DFT results

Compound & System & Functional & Remark & 298 K reaction enthalpy [eV] \\
\hline
the reaction TiBr4(g) + 2 SiCl4(g) + 6 H2(g) → TiSi2(s) + 4 HBr(g) + 8 HCl(g) & - & CCSD(T) with measured sublimation enthalpies and rev-vdW-DF2's formation energy of the solid & - & 8.39 \\
reaction MoOCl4(g) + 5 SiH3Cl(g) → MoSi2(s) + 2 SiCl2(g) + SiO(g) + 5 H2(g) + 5 HCl(g) & - & CCSD(T) with measured sublimation enthalpies and rev-vdW-DF2's formation energy of the solid & - & 2.06 \\
net reaction Mo(CH$_2$CHCHCH$_2$)$_3$(gas) + 12 NH$_3$(gas) → Mo(solid) + 12 HCN(gas) + 21 H$_2$(gas) & - & ωB97M(2) with measured sublimation enthalpies & the same calculation in ωB97M-V missed its lab check & 19.28 \\
reaction Co(EtCp)2(g) + 4 SiH3Cl(g) → CoSi2(s) + 2 cyclo[C(CHCH3)CHCHCHCH](g) + 2 SiCl2(g) + 7 H2(g) & - & ωB97M-V with measured sublimation enthalpies and rev-vdW-DF2's formation energy of the solid & this method missed its lab check & 2.66 \\
reaction Ni(iPr-amd)2(g) + 2 SiH3N(CH3)2(g) → NiSi2(s) + 2 CH3CH(CH3)NC(CH3)NC(CH3)CH3(g) + 2 CH3NCH2(g) + 5 H2(g) & iPr-amd: N,N'-diisopropylacetamidinate & ωB97M-V with measured sublimation enthalpies and rev-vdW-DF2's formation energy of the solid & this method missed its lab check & 2.08 \\
reaction 3 IrCp(CO)2(g) + 5 SiH3CH3(g) → Ir3Si5(s) + 3 CpH(g) + 5/2 C2H4(g) + 6 CO(g) + 17/2 H2(g) & - & CCSD(T) with measured sublimation enthalpies and rev-vdW-DF2's formation energy of the solid & - & 0.93 \\
reaction Ir(CH2CHCH2)3(g) + 9/2 N2H4(g) → Ir(s) + 9 HCN(g) + 12 H2(g) & - & ωB97M(2) with measured sublimation enthalpies & the same calculation in ωB97M-V missed its lab check & 6.41 \\
reaction 3/2 [RhCl(CO)2]2(g) + 11/6 Si3H8(g) → Rh3Si4(s) + 3/2 SiCl2(g) + 6 CO(g) + 22/3 H2(g) & - & ωB97M(2) with measured sublimation enthalpies and rev-vdW-DF2's formation energy of the solid & the same calculation in ωB97M-V missed its lab check & -3.01 \\
reaction RhF6(g) + 2 NH3(g) → Rh(s) + N2(g) + 6 HF(g) & - & ωB97M-V with measured sublimation enthalpies & this method missed its lab check & -9.37 \\
reaction Ni(PF3)4(g) + SiCl4(g) + 2 H2(g) → NiSi(s) + 4 PF3(g) + 4 HCl(g) & - & CCSD(T) with measured sublimation enthalpies and rev-vdW-DF2's formation energy of the solid & - & 3.71 \\
reaction Nb(N(CH3)2)5(g) + 2 SiCl4(g) + 3/2 H2(g) → NbSi2(s) + 5 HCN(g) + 5 CH4(g) + 8 HCl(g) & - & ωB97M(2) with measured sublimation enthalpies and rev-vdW-DF2's formation energy of the solid & the same calculation in ωB97M-V missed its lab check & 8.58 \\
reaction ScCp3(g) + 3 Al(CH3)3(g) → Al3Sc(s) + 24/5 CpH(g) + 33/5 H2(g) & - & ωB97M-V with measured sublimation enthalpies and rev-vdW-DF2's formation energy of the solid & this method missed its lab check & 6.39 \\